Calculated properties

r2SCAN on HSE06 geometries gives the complex formed by Al-site Ca and Al-site Si in aluminum nitride (AlN) (charge +1, spin 1/2, about C1 symmetry, nucleus: Si with 4 N at 1.72 to 1.79 Å, part of the defect, 5.26 Å from the atom with the most spin) (remark: the isotropic part lacks core polarization) an isotropic hyperfine interaction with the ²⁹Si nucleus of 0.08 MHz and an axial spin-dipolar term b of the ²⁹Si A-tensor (A∥ = a_iso + 2b) of -0.12 MHz.
r2SCAN gives an O atom (bonded to 1 In, 1 Ga and 2 Zn; to 1 Ga and 3 Zn without the defect; 2.50 Å from the defect) at an O vacancy holding one H (charge -1; as H on metal; the missing O was bonded to 2 In and 2 Zn; nearest metals Zn at 1.8 Å, Zn at 2.0 Å, In at 2.1 Å, In at 2.6 Å and Zn at 3.8 Å) in amorphous InGaZnO4 (remark: such values missed their lab check; a learned potential made the glass; it may ionize in a larger cell; metals trap two of the electrons, and in HSE06 such forms are almost never as stable as charge +1) a ¹⁷O quadrupolar coupling constant C_Q of -3.29 MHz and a quadrupolar asymmetry of 0.60.
HSE06 at r2SCAN's lattice predicts that the complex formed by O-site C and Hf-site Ga in ordered Hf0.5Zr0.5O2 [#7] (polar o-phase, alternating Hf/Zr (001) layers, q = +3, 3-coordinate O site, defect point group C1) (remark: the structure may be metastable in r2SCAN) has a mean separation of the defect's carbon atom from 3 neighbouring oxygen atoms of 1.413 Å.
HSE06 on r2SCAN geometries gives an added Rh atom in a-TeO2 (EF = (E_VBM + E_CBM)/2) (remark: not checked against measurements; a learned potential made the glass; no lower charge was tried) a lowest-energy charge state of 1 e.